{"formula": "Si(100)-(2×1) where each dimer bears one NH2 on one atom and one H on the other, the NH2 all on the same side of the row", "case": "recoil ejection of Si from the surface, outward normal kick of 13.48 eV, Si site with 4 Si-Si bonds to the surface, 3.49 Å down from the uppermost atom, 1.18 nm² surface cell at 0 K, one trajectory", "xc": "r2SCAN molecular dynamics", "force pulling the Si atom back toward the surface at 5.71 fs [eV/Å]": 5.43, "force pulling the Si atom back toward the surface at 12.06 fs [eV/Å]": 5.23, "force pulling the Si atom back toward the surface at 18.11 fs [eV/Å]": 3.64, "force pulling the Si atom back toward the surface at 26.26 fs [eV/Å]": 3.33, "force pulling the Si atom back toward the surface at 34.95 fs [eV/Å]": 1.65, "force pulling the Si atom back toward the surface at 45.81 fs [eV/Å]": 0.72}